Calculated properties

* L12 Pt3Er: PET-OMat-S (machine-learned potential) VRH shear modulus G 71.42 GPa, VRH Young's modulus 188.3 GPa, elastic stiffness coefficient c11 237.4 GPa, elastic stiffness coefficient c12 140.5 GPa, elastic stiffness coefficient c44 92.58 GPa, Poisson's ratio from the Hill-averaged bulk and shear moduli 0.318
* orthorhombic Ag5Co6Nb (Cmmm): DFT-r2SCAN (remark: doubtful) VRH shear modulus G 48.79 GPa, VRH Young's modulus 130.0 GPa, Poisson's ratio from the Hill-averaged bulk and shear moduli 0.332, isotropic aggregate V_P 4.535 km/s, transverse elastic wave velocity in the polycrystal 2.274 km/s, Debye temperature from elastic wave velocities 311.7 K
* trigonal CdHgMg2Te4 (P3m1): MACE-MPA-0 (machine-learned potential) VRH shear modulus G 12.58 GPa, VRH Young's modulus 33.56 GPa, elastic stiffness coefficient c11 52.53 GPa, elastic stiffness coefficient c12 28.53 GPa, elastic stiffness coefficient c13 20.69 GPa, elastic stiffness coefficient c33 57.93 GPa
* rhombohedral AuCs5AsP (R-3m), R-3m atomic arrangement with 100% mixed pairs: SevenNet-0 (machine-learned potential) VRH shear modulus G 4.31 GPa, VRH Young's modulus 11.86 GPa, ω_max(Γ) of the simulation cell 322.5 1/cm, energy relative to the R3m ordering 7.002 meV atom⁻¹, Poisson's ratio from the Hill-averaged bulk and shear moduli 0.377, isotropic aggregate V_P 2.127 km/s